With r2SCAN+rVV10, we obtain for SrY4Se5 in R-3m, no. 166 (remark: metallic, and in good metals electrons carry most of the heat) a B/G ratio of 2.07, a longitudinal sound velocity of 4.71 km/s, a transverse sound velocity of 2.55 km/s, a v_m of 2.85 km/s, a θ_D of 291 K and a minimum lattice contribution to the thermal conductivity of 0.64 W/(m K). With HSE06 hybrid DFT, we obtain for Na2ZnAlF7 in Imma a calculated minimum direct energy gap of 7.37 eV and a calculated E_g^SOC of 7.37 eV.